Simulation summary

[transition-state theory on r2SCAN+rVV10] amorphous HfO2 film surface with an areal OH density of 6.7/nm², reaction C5H7O2* + H* → Hacac at a full inhibitor layer of acetylacetone (enol) (bound by Hacac + OH* → C5H7O2* + H2O; 3.3 per nm²), 1.19 nm² cell (remark: this method missed its lab check on layers' densities and losses; one patch of a glass that a learned potential made): log10 of the desorption rate constant of the gaseous product in s⁻¹ at 250 °C = 3.7
[r2SCAN+rVV10] clean 2×1-reconstructed Si(001) surface, gain peak (mostly the Si-H stretch of SiH bonded to three Si) in the infrared difference spectrum (after less before, reacting groups only, field normal to the surface, 20 cm-1 line width) of the step Si2H6(g) → Si2H5* + H* (at the two atoms of one dimer (bare Si and bare Si)), 2.4 nm² cell (remark: not checked against measurements; this method's intensities are noisy on Si and Ge, and weak ones by twofold or more; the product may have lower forms): IR intensity gain per cell, expressed as a single line of equal peak height = 8.9 km/mol
[PBEsol] diffusion of the Si self-interstitial along the coincidence interface of tetragonal WSi2(110) with Ta-terminated WC-type TaN(0001), matched at 4:9 surface cells, rotated by 0.2°, TaN strained by 3.1% and 2.3% (remark: the same calculation in r2SCAN missed its lab check; an idealized interface): migration barrier along [-111] = 1.03 eV, migration barrier in the plane, perpendicular to [-111] = 1.03 eV, minimum migration barrier over directions, relative to the bulk value = 0.60 eV, migration barrier in the easiest direction minus the bulk's, plus the segregation energy = -2.67 eV
[HSE06 on r2SCAN geometries] amorphous InGaZnO4 (cooled at 3 K/ps), O atom (bonded to 3 Ga; 2.98 Å from the defect) at interstitial H (charge -1; as H on metal; nearest metals Ga at 1.6 Å, Zn at 2.0 Å, Zn at 2.4 Å, Ga at 3.1 Å and Zn at 3.1 Å) (remark: such values missed their lab check; a learned potential made the glass; usually not the lowest form at this charge): ¹⁷O NMR quadrupolar coupling parameter C_Q = 5.60 MHz
[HSE06] Sr-Sn co-doped wurtzite GaN with 4.17% Sr and 4.17% Sn on the cation sites, stress-free, one quasi-random Ga44Sr2Sn2N48 cell, single domain (remark: not checked against measurements): elastic modulus C11 = 332 GPa, elastic modulus C12 = 127 GPa, elastic modulus C13 = 99 GPa, elastic modulus C33 = 354 GPa, elastic modulus C44 = 90 GPa
[r2SCAN molecular dynamics] amorphous SiO2 with 1.4 free OH groups per nm², one impact of a neutral 35 eV Ar atom, incident along the normal, aimed at a point 0.1 Å from the highest Si atom, on a line that passes 1.28 Å from O at the top and 1.96 Å from H 0.1 Å above the top, slab at 0 K, depths below the host's highest atom, negative above it (remark: one trajectory, not a mean; a learned potential made the glass): potential energy gain after 39.8 fs = 13.19 eV, potential energy gain after 56.2 fs = 17.04 eV, potential energy gain after 71 fs = 19.17 eV, potential energy gain after 86 fs = 21.33 eV, potential energy gain after 126.5 fs = 17.85 eV, potential energy gain after 207.6 fs = 19.08 eV
[r2SCAN+rVV10] Ni monomer at a close-packed step on Mo(110) (remark: this method missed its lab check on metal adatoms; the slab's magnetism may be an artefact): adatom adsorption energy at the lower step edge, referenced to the isolated atom (negative if bound) = -4.984 eV
[r2SCAN+rVV10] hydroxylated monoclinic ZrO2(-111), with 4.5 bridging OH per nm², reaction [C2H3O2]* + MoCl5 → Cl* + [C2H3O2]MoCl4* at a full inhibitor layer of acetic acid (bound by AcOH + OH* → C2H3O2* + H2O; 4.5 per nm²), less one molecule per cell,, 1.33 nm² cell (remark: not checked against measurements; in the adsorbed product the ligand only bridges to the surface): ΔE_rxn (separated reactants → adsorbed products) = -1.14 eV
[HSE06] Dy2O3 in Ia-3, interstitial Cu (remark: a lower state may be missing; the carriers may be the host's own; a further charge may be stable; this method missed its lab check): lowest stable defect charge state = -1 e
[ωB97M-V//ωB97X-D3(BJ)] the gas-phase ion-pair formation e⁻ + InH2(NEtMe) → InH2⁻ + NEtMe⁺ (rearranged) + e⁻ (remark: not checked against measurements): 0 K thermochemical limit for the reaction = 6.50 eV
[r2SCAN-D4/SMD//B3LYP-D4] reaction of the H2F3⁻ anion with Si(OH)F2–OSiH3 (model compound for SiO2) that cleaves the Si–O linkage in water, 3 further explicit waters, etchant at 1 mol/L, associative path (remark: this method missed its lab check; the change with temperature is unreliable): per-bond log10 TST rate (rate in s⁻¹) for 1 M etchant at T = 80 °C = 8.8
[ωB97M-V/C-PCM//B3LYP-D4] aqueous cleavage of the Si-O bond of Si(OH)2-O in the ring Si(OH)2O(Si(OH)2O) (a cluster model of strained SiO2) by H3PO4, 3 further explicit waters, etchant at 1 mol/L, an alternative to the lowest path found, associative path (remark: this method missed its lab check; a structure keeps a stray imaginary mode): Gibbs free energy barrier at 25 °C (largest rise from the reactants or any preceding minimum) = 16.3 kJ mol⁻¹
[one-shot HSE06 on r2SCAN+rVV10 orbitals and geometries] (100) slab in vacuum with 6 cation layers cleaved from bulk θ-Al2O3 (space group C2/m), indexed on a 11.8 × 2.9 × 5.6 Å cell, 2×1 cell, with 2 NH3 taken up on each face per 33 Å² cell (remark: not checked against measurements; some molecules are loosely bound and turn easily; sensitive to the arrangement of H; the k-mesh can miss a band edge): electron affinity from the bulk CBM, averaged over both surfaces = -0.76 eV
[optB88-vdW//r2SCAN+rVV10] bare Ru(0001), reaction Et2S → C2H5S* + C2H5* (Et2S = diethyl sulfide), 1.01 nm² cell (remark: not checked against measurements): ΔE_rxn (separated reactants → adsorbed products) = -2.52 eV
[r2SCAN] amorphous Ga2O3, O atom (bonded to 3 Ga; 2.89 Å from the defect) (the lower in coupling of 2 such) at an O vacancy (charge 0; the missing O was bonded to 4 Ga; nearest metals Ga at 1.4 Å, Ga at 2.0 Å, Ga at 2.1 Å, Ga at 2.2 Å and Ga at 3.4 Å) (remark: such values missed their lab check; a learned potential made the glass): ¹⁷O NMR quadrupolar coupling parameter C_Q = 4.18 MHz, ηQ = 0.50
[r2SCAN-D4/SMD//B3LYP-D4 with 12 explicit outer waters] the aqueous equilibrium [Co(C2O4)(H2O)4] ⇌ [Co(C2O4)(OH)(H2O)3]⁻ + H⁺, ligand, in any protonation state: oxalate (remark: the same calculation in ωB97M-V/SMD missed its lab check; the method's mean absolute error on like measurements is 2.6 log units): ionisation constant pKa at 25 °C = 9.9